Computed values

With r2SCAN meta-GGA, we obtain for the (001) facet of As1 Mg1 Na1 (space group P4/nmm, tetragonal) (terminated by Na over As, from the bulk band edges) an E_vac − E_CBM of 1.36 eV.
Calculations on the (100) surface of Ba2DyNbO6 (space group Fm-3m) (ending in O over 2 Ba, from the bulk band edges) with HSE06 hybrid DFT (remark: 4f levels left out) yield an E_vac − E_CBM of 0.47 eV.
Calculations on the (101̄) facet of H8 Mn1 N4 Na2 (space group P2₁/c, monoclinic) (terminated by H over H (out of NaNH), NH₂ (out of NaN₃H₃), H, NaN₂H (out of NaN₃H₃), NaN (out of NaNH) and Mn, from the bulk band edges) with HSE06 hybrid DFT yield an E_vac − E_CBM of 1.54 eV.
With HSE06 hybrid DFT, we obtain for the (010) facet of Na3 Nb1 S4 (space group Fdd2, orthorhombic) (terminated by S over NaS₃, from the bulk band edges) an E_vac − E_CBM of 3.72 eV.
With HSE06 hybrid DFT, we obtain for the (001) facet of low-temperature 4H-SrMnO₃ (terminated by half a layer of SrO over O and Mn, from the bulk band edges) an E_vac − E_CBM of 3.31 eV.
With r2SCAN meta-GGA, we obtain for the (010) facet of In1 O4 Ta1 (space group Pnc2, orthorhombic) (terminated by O over O, from the bulk band edges) an E_vac − E_CBM of 5.11 eV.
When O3 Sr1 Ti1 (Pm-3m) is measured, the electron affinity is 3.9 eV. Calculations on the (011) facet of O3 Sr1 Ti1 (space group Imma, orthorhombic) (terminated by O (out of SrO₂) over Ti, from the bulk band edges) with HSE06 hybrid DFT yield an E_vac − E_CBM of 4.76 eV.
Calculations on the (110) facet of Mo1 O7 Sc3 (space group C222₁, orthorhombic) (terminated by O over 2 O, from the bulk band edges) with r²SCAN+U yield an E_vac − E_CBM of 5.09 eV.